Computed values

amorphous In-Ga-Zn-O (In:Ga:Zn = 3:2:1), 102 O atoms, defect-free quenched configuration #3; r2SCAN (remark: not checked against measurements; a learned potential made the glass); average initial-state chemical shift in O 1s binding energy for the 5 atoms coordinated to 3 In and 1 Zn, with respect to the mean over all oxygen atoms: -0.13 eV; average initial-state O 1s binding energy shift of the 6 atoms coordinated by 4 In, relative to the average over all O atoms: -0.07 eV; average initial-state chemical shift in O 1s binding energy for the 9 atoms coordinated to 1 In and 2 Ga, with respect to the mean over all oxygen atoms: -0.03 eV; average initial-state O 1s binding energy shift of the 3 atoms coordinated by 1 In, 2 Ga and 1 Zn relative to the overall O average: 0.16 eV; average initial-state O 1s binding energy shift of the 6 atoms coordinated by 1 In, 1 Ga and 1 Zn relative to the overall O average: 0.04 eV; average initial-state O 1s binding energy shift of the 4 atoms coordinated by 1 In, 1 Ga and 2 Zn relative to the overall O average: 0.03 eV
reaction Ti(C6H6)* → Ti(cyclo[CCHCHCHCHCH])* + H* on Si/Ti-terminated Ti5Si3(0001); optB88-vdW//rev-vdW-DF2 (remark: this method puts whole depositions too far uphill; the program warned about an electronic state); reaction energy for separately adsorbed reactants and products: -0.66 eV
isolated Au adatom on Zn(0001); transition-state theory on RPBE with r2SCAN+rVV10's prefactor (remark: the same calculation in r2SCAN+rVV10 missed its lab check on barriers; only a scale, as the barrier is under 3 kT); rate constant k_hop(250 °C) per path, easiest direction: 9.7e+10 s⁻¹; rate constant k_hop(400 °C) per path, easiest direction: 1.7e+11 s⁻¹
Ta(CH3O)4(NH2) adsorbed on N-terminated ε-TaN(10-11); rev-vdW-DF2 (remark: a bond is so stretched that an adsorbate may be little more than its pieces; some starts fell apart, so it may be short-lived); length of the Ta–N bond in the adsorbed state: 2.23 Å
gallium dangling bond back-bonded to three arsenic atoms near the interface of Al2O3 with the (110) surface of In0.5Ga0.5As, 1.2 Å into the In0.5Ga0.5As from interface 1, the upper (110) face of In0.5Ga0.5As against Al2O3, total charge 0, reaction: Ga-H → bare Ga + H on a nearby anion; r2SCAN + harmonic transition-state theory (remark: one path at one site in one model; only H's modes are counted; no tunnelling; not checked against measurements); kf,H/kf,D at 125 °C: 1.9; kf,H/kf,D at 400 °C: 1.6; kinetic isotope effect on the reverse rate constant, kH/kD, at 125 °C: 5.3; kinetic isotope effect on the reverse rate constant, kH/kD, at 400 °C: 2.8
β-silicon nitride, Al_Si-Si_N, lowest-energy structure taken separately for each charge; HSE06 (remark: not checked against measurements); relaxation volume ΔV_rel of the +2 charge state, Fermi energy at the valence band edge: 9.5 Å^3; relaxation volume ΔV_rel of the +2 charge state, Fermi energy at the conduction band edge: 13.9 Å^3; slope of defect formation energy vs. (001) biaxial tensile strain, charge state +2, Fermi level at VBM: -371 meV/%; strain derivative of the defect formation energy for uniaxial stress along [100] (tensile strain positive), charge state +2, EF at the VBM, minimum over defect orientations: -253 meV/%; formation energy change per unit tensile strain under [100] uniaxial stress, highest value over orientations, q = +2, EF at the valence band maximum: 88 meV/%
atomic N adsorbed on fluorinated monoclinic ZrO2(001), with 7.5 bridging F per nm², adsorbate density 0.93 nm^-2; RPBE-D3//r2SCAN+rVV10 (remark: not checked against measurements; a bond of the surface opens); adsorption energy, negative when adsorption is favourable: -1.82 eV; adsorption energy with respect to 1/2 N2(g): 3.24 eV
(001)-oriented polar orthorhombic ZrO2 (space group Pca2_1) between short-circuited (110)-oriented molybdenum electrodes, 8 cation planes thick, bcc Mo strained to fit the film, abrupt single-domain model, polarization counted from cubic fluorite, with 1/2 O removed for each outermost cation at its top interface, polarized away from the top interface; LDA on r2SCAN+rVV10 geometries (remark: the same calculation in HSE06 missed its lab check); electron SBH at the interface on the tail side of the polarization vector: 1.07 eV; EC − EF at the interface that the polarisation points towards: 1.13 eV; hole barrier Φh at the interface with negative bound polarization charge: 2.73 eV; hole injection barrier at the electrode to which the polarization points: 2.68 eV
interstitial Pb atom in organosilicate glass (SiCOH) with 25% CH2 bridges, midgap Fermi level; DD-PBE0 on r2SCAN geometries (remark: not checked against measurements; the glass is a bond-switching model; no lower charge was tried); lowest-energy charge state: 1 e
a-Ga2O3 with interstitial H, 180-atom supercell, sample 8; r2SCAN + transition-state theory (remark: a learned potential made the glass; not checked against measurements); DH/DD at 100 °C: 1.0; DH/DD at 200 °C: 1.1; DH/DD at 300 °C: 1.1; DH/DD at 400 °C: 1.1
reaction Al(N(CH3)2)2(iPr-amd)* → Al(N(CH3)2)(iPr-amd)* + N(CH3)2* on Al-terminated NiAl(100), iPr-amd: N,N'-diisopropylacetamidinate; harmonic transition-state theory on RPBE//rev-vdW-DF2; log10 k_fwd (s⁻¹) at 200 °C: 13.0; log10 k_fwd (s⁻¹) at 300 °C: 13.1; log10 k_fwd (s⁻¹) at 400 °C: 13.1; lg(k_rev/s⁻¹) at 300 °C, site-normalised, unit coverages: 3.7; log₁₀ of the surface reaction probability per collision from the gas phase at 300 °C: -11.3
surface reaction cyclo[CH(SiCl2)CHCHCHCH]* → cyclo[CH(SiCl)CHCHCHCH]* + Cl* over the Si-terminated (210) facet of HfSi (axes b < c < a); r2SCAN+rVV10//rev-vdW-DF2 (remark: not checked against measurements); reaction energy for separately adsorbed reactants and products: -0.48 eV
interfacial Cr in the Ru(0001)/N-TiN(111) coincidence interface (N-terminated TiN), A = 1.01 nm² per solute, coincidence lattice of 16:13 surface meshes, azimuthal rotation 13.9°, TiN strained by 0.3% and 0.3%; r2SCAN (remark: not checked against measurements; an idealized interface, with no sites tried inside the TiN); surface segregation energy, substitutional solute in bulk Ru to the Ru fracture surface, negative if bound: -0.38 eV
antiferrodistortive strontium titanate, point defect Tc_Ti, charge +1, spin 1, about C1 symmetry, nucleus: O with 1 Tc at 1.94 Å, 1 Ti at 2.02 Å and 2 Sr at 2.69 to 2.74 Å, 1.94 Å from the atom with the most spin; DD-PBE0 on HSE06 geometries (remark: some of the distortion may be the host's own); isotropic hyperfine parameter a for ¹⁷O: -0.46 MHz; ¹⁷O dipolar hyperfine coupling T (A∥ = a_iso + 2T): -5.64 MHz; ¹⁷O quadrupole coupling constant: -2.27 MHz; net spin within the atom's Voronoi cell: 0.058 electrons
H interstitial in an amorphous In-Ge mixed oxide (In:Ge = 5:1 by moles of metal), charge +1 (hydroxyl), O–In bond lengths 2.21, 2.23 and 2.29 Å, H to next O 1.85 Å; r2SCAN (remark: a learned potential made the glass; this method's wavenumbers just missed their lab check); harmonic O-H stretching frequency: 3350 cm-1; r(O–H): 0.986 Å; QTAIM charge of H: 0.59 e
TiN in Fm-3m, free-standing 5.08 nm thick (100) film, 24 atomic layers; r2SCAN; relaxed interlayer spacing d_1,2 (layers numbered from the top): 2.091 Å; relaxed interlayer spacing d_2,3 (layers numbered from the top): 2.117 Å; relaxed interlayer spacing d_3,4 (layers numbered from the top): 2.127 Å